DFT results

When SnBa2Te2Se2 (space group P2_1/m, monoclinic) is calculated with r2SCAN+rVV10, the ⟨q_Bader⟩(Ba) is 1.46 e, the ⟨q_Bader⟩(Sn) is 0.98 e, the ⟨q_Bader⟩(Te) is -0.89 e and the ⟨q_Bader⟩(Se) is -1.06 e.